First-principles data

compound & symmetry & case & functional & result \\
\hline
BaCu2Te2 & Pnma & - & r²SCAN+rVV10 & density 6.81 g/cm³; energy above competing phases 16 meV/atom; cohesive energy 3.97 eV/atom \\
fresnoite-type V₃Rb₂O₈ & - & - & r²SCAN+U & density 3.38 g/cm³; energy above competing phases -26 meV/atom \\
orthorhombic gallium monoxide & No. 44 & - & r2SCAN & shear modulus 44 GPa; Young's modulus 110 GPa \\
orthorhombic TiCrNiS₄ & No. 74 & - & r2SCAN & largest atomic moment 2.70 μB; magnetisation 0.19 T; size of the spin polarisation at Fermi level 76 %; lead of parallel spins over the best other order 12 meV per magnetic atom \\
trigonal Sn₂Ba & No. 164 & - & r2SCAN & energy of formation -0.68 eV/atom \\
(221)-oriented cubic Tc₂WSi surface & No. 225 & - & r2SCAN & work function 4.42 eV \\
Ti5Si2C3 & R-3m & - & r2SCAN & volume 12.3 Å³/atom \\
rhombohedral TiCaAs₂ & No. 166 & - & the RPA on a second structure type (on r²SCAN's orbitals) & relative energy of the chalcopyrite form by the RPA 327 meV per atom; absolute RPA energy difference from the chalcopyrite form 327 meV per atom \\
monoclinic GaInAg₂Te₂Se₂ & No. 5 & - & HSE06, with r²SCAN's spin-orbit correction & calculated band gap in the cell 1.01 eV \\
(301)-oriented orthorhombic Ni₁₂NbSb₃ surface & No. 25 & without spin polarization & r2SCAN & surface energy 1.61 J/m2 \\
trigonal lithium tetrafluoroborate & No. 152 & - & diffusion Monte Carlo on cohesion (with LDA's fixed nodes, against r²SCAN) & correction by diffusion Monte Carlo to the cohesive energy 0.06 eV per atom \\
tetragonal Ta₅Ca₃O₁₅ & No. 127 & - & r2SCAN & density 7.05 g/cm³; energy above competing phases 102 meV/atom; cohesive energy 7.02 eV/atom; states at Fermi level 0.11 per eV per atom \\